Calculated properties

Q: What does rev-vdW-DF2//r2SCAN+rVV10 give for the reaction SiHCl3(g) → SiHCl2* + Cl* (dissociative adsorption; the two halves go to the two atoms of one dimer) at whichever two nearby dimer atoms give the lowest path (bare Si and bare Si) on clean strained Si(001)-(2×1), ε∥ = −1.5% (2.29 nm² cell) (remark: r2SCAN+rVV10 missed its lab check on barriers)?
A: The barrier height referenced to the adsorbed state is 0.18 eV, the energy of the transition state above the separated reactants is -0.22 eV, the ΔE‡_rev is 2.05 eV and the Ea,overall (largest energy increase from any state to a later one) is 0.18 eV.

Task: estimate the rev-vdW-DF2//r2SCAN+rVV10 result for the reaction BH3(g) → BH2* + H* (dissociative adsorption; BH2 goes to the Ge atom and H to the Si atom) at the two atoms of one dimer (bare Ge and bare Si) on adsorbate-free Ge(001)-(2×1) (2.56 nm² cell) (remark: r2SCAN+rVV10 missed its lab check on barriers).
Answer: barrier height referenced to the adsorbed state 0.14 eV and energy of the transition state above the separated reactants -1.35 eV

Q: What does ωB97M-V//r2SCAN+rVV10 give for the etch step (*O)SiF3 + HF(g) + NH3(g) → *OH + NH3(g) + SiF4(g) (HF breaking the last Si-O back bond, with NH3 as the proton's relay; once the site has reacted with 2 HF) on amorphous SiO2 with a surface OH concentration of 4.1 × 10¹⁴ cm⁻² (at a site where one Si atom starts bonded to F at 1.56, F at 1.57, F at 1.57, O at 1.60 Å, 1.45 nm² cell) (remark: r2SCAN+rVV10 missed its lab check on barriers; one patch of a glass that a learned potential made; one site of one small amorphous model; the surface is metastable, as it has a lower form)?
A: The Ea from an intermediate is 0.65 eV, the ΔETS (relative to the separated reactants) is -0.84 eV, the reverse barrier from an intermediate is 0.58 eV and the overall activation energy with desorption included, taken as the largest climb from any state to a later one is 1.33 eV.

Task: estimate the RPBE//r2SCAN+rVV10 result for the reaction RuO4 → RuO3* + O* (dissociative adsorption) on bare Pt(111) (1.07 nm² cell) (remark: r2SCAN+rVV10 missed its lab check on barriers; a structure isn't fully relaxed; its electronic state is in doubt).
Answer: barrier height referenced to the adsorbed state 0.89 eV

Task: estimate the optB88-vdW//r2SCAN+rVV10 result for the reaction EtOH → OEt* + H* (by O-H scission, opening one of the surface's Si-N bonds; EtOH = ethanol) on amorphous Si3N4 with 4.3 NH2 and 4.3 NH per nm² (1.16 nm² cell) (remark: r2SCAN+rVV10 missed its lab check on barriers; its edge-sharing tetrahedra may be unusually reactive; one patch of a glass that a learned potential made; the slab has a lower form).
Answer: surface reaction barrier starting from the adsorbed state 1.26 eV and saddle-point energy relative to the isolated reactants 0.36 eV

Task: estimate the r2SCAN+rVV10 result for the etch step SF4(g) → F (on 2 Sr) + F (on 3 Sr and 1 Ti) + SF2 (on 2 O and 2 Sr) (SF4 breaking its S-F bond) on SrTiO3(001) (tetragonal phase, SrO termination, no adsorbates) (1.21 nm² cell) (remark: not checked against measurements; the path starts from an adduct; the saddle covers only a later part of the step).
Answer: forward activation energy, relative to the initial state (IS) 0.02 eV and ΔETS (relative to the separated reactants) -2.88 eV